{"formula": "Sr-In-Sn compound SrIn6Sn4", "sg": "P-6m2, no. 187", "xc": "DFT (r2SCAN)", "tin 5p occupation number per atom": 2.7, "tin 5p band centre (filled states only, Fermi level at zero) [eV]": -2.82}
{"formula": "gadolinium rhodium chloride Gd6RhCl10", "sg": "P-1, no. 2", "xc": "r2SCAN+rVV10", "calculated band gap [eV]": 0.19}
{"formula": "yttrium gold sulfide YAuS2", "sg": "R-3m, no. 166", "xc": "r2SCAN+rVV10 shifted to the HSE06 gap", "photon energy at which the direct absorption coefficient reaches 1 μm⁻¹ [eV]": 3.51, "calculated E_onset − E_g [eV]": 0.76, "photon energy at which the direct absorption coefficient reaches 10 μm⁻¹ [eV]": 3.73, "direct absorption coefficient at 589 nm [per μm]": 0.00, "ideal solar cell efficiency for a 0.5 μm thick absorber with direct absorption only [%]": 0.9}
{"formula": "C12H12CoN8O2", "sg": "P21/c", "xc": "r2SCAN+rVV10", "average Co Bader charge [e]": 1.36, "average C Bader charge [e]": 0.25, "average O Bader charge [e]": -1.18, "average N Bader charge [e]": -0.52, "average H Bader charge [e]": 0.17}
{"formula": "silver indium bromide AgInBr4", "sg": "P-42c, no. 112", "xc": "r2SCAN+rVV10", "EFG V_zz (Ag) [×10²¹ V/m²]": -0.77, "η of the EFG at Ag": 0.00, "EFG V_zz (In) [×10²¹ V/m²]": -2.77, "η of the EFG at In": 0.47, "magnitude of the In quadrupole coupling constant [MHz]": 51.7, "highest NQR transition frequency for In [MHz]": 8.46}
{"formula": "rhenium chloride ReCl3", "sg": "R-3m, no. 166", "xc": "r2SCAN+rVV10", "average Re Bader charge [e]": 1.33, "average Cl Bader charge [e]": -0.44}
{"formula": "Ag2Br3", "sg": "C2/m", "xc": "r2SCAN+rVV10", "magnetisation μ_0M [T]": 0.026, "Fermi-level spin polarization [%]": -28}
{"formula": "Y3Au2In4", "sg": "C2/m", "xc": "DFT (r2SCAN)", "ρλ along the worst axis [×10⁻¹⁶ Ω m²]": 36.4}
{"formula": "strontium nickel rhodium germanide Sr2NiRhGe2", "sg": "Ibam, no. 72", "xc": "r2SCAN+rVV10", "spectral position of the reflectivity minimum [nm]": 480, "dip reflectance [%]": 34}
{"formula": "BaAg2SiTeS3", "sg": "P1, no. 1", "xc": "r2SCAN+rVV10", "nearest-neighbour Si–S distance [Å]": 2.12, "nearest-neighbour Ag–S distance [Å]": 2.46, "nearest-neighbour Si–Te distance [Å]": 2.53, "nearest-neighbour Ba–S distance [Å]": 3.27}
{"formula": "rubidium lithium americium oxide RbLiAmO3", "sg": "Cmcm, no. 63", "xc": "DFT (r2SCAN)", "density of states at the Fermi energy including spin-orbit interaction [per eV per atom]": 0.28}
{"formula": "Sc3MnIn3Ge2", "sg": "P-62m", "xc": "DFT (r2SCAN)", "calculated band gap [eV]": 0.00}